crystal; space group; case; functional; remark; result
BN; F-43m; W on B's site, neutral, 1 unpaired electron; HSE06 (partly with r2SCAN force constants) + T-matrix; "not checked against measurements; leaves out scattering by the defect's spin or reorientation; from a small supercell, whose images affect the defect strongly; the force constants are rough"; resonant phonon-scattering frequency 2.5 THz
gaseous GaCl3(NCMe); -; name: (acetonitrile)trichlorogallium; ωB97M-V//ωB97X-D3(BJ); -; "Cl 3p share of the orbital emptied by vertical ionization 100 %; root-mean-square radius of the orbital emptied by vertical ionization 2.4 Å"
Ir(cyclo[C(CHCH3)CHCHCHCH]) adsorbed on Si-terminated IrSi(011) (axes b < a < c); -; -; optB88-vdW//rev-vdW-DF2; the same calculation in rev-vdW-DF2 missed its lab check; formation energy (against Ir(s), CH4(g) and H2(g)) 5.74 eV
YF₃(010) surface; -; reaction Y* + F* + Ga(NMe2)3(g) → Y(NMe2)* + GaF(NMe2)2(g) at a top Y atom (originally bonded to 8 F), surface area of 1.66 nm² per cell; rev-vdW-DF2//r2SCAN+rVV10; not checked against measurements; reaction energy of the ligand's uptake 0.73 eV